Simulation summary

At the HSE06 level, the (Zr_Y + Ca_Y) complex in cubic Y₂O₃ (S = 1/2 center of charge +1 and roughly C1 symmetry, on one Y site coordinated by 6 O at 2.28 Å on average and another by 6 O at 2.28 Å on average) shows a net spin on all the Ca atoms of 0.00 electrons, a net spin on all the O atoms of 1.02 electrons, a net spin on all the Y atoms of -0.02 electrons and a net spin on all the Zr atoms of 0.00 electrons.

According to r2SCAN on HSE06 geometries, the (Ti_Ga + Ca_Ga) complex in beta-Ga₂O₃ (C2/m, No. 12) (S = 1/2 center of charge +1 and roughly C1 symmetry, on one Ga site coordinated by 6 O at 2.00 Å on average and another by 6 O at 2.00 Å on average) has a net spin on all the Ca atoms of 0.00 electrons, a net spin on all the Ga atoms of -0.02 electrons, a net spin on all the O atoms of 1.02 electrons and a net spin on all the Ti atoms of 0.00 electrons.

According to DD-PBE0 on HSE06 geometries, Ca on Zr's site next to Si on Zr's site in monoclinic ZrO2 (P21/c) (charge -1, spin 1/2, about C1 symmetry) (remark: this charge is never the stable one) has a net spin on all the Ca atoms of 0.01 electrons, a net spin on all the O atoms of 1.02 electrons, a net spin on all the Si atoms of 0.00 electrons and a net spin on all the Zr atoms of -0.02 electrons.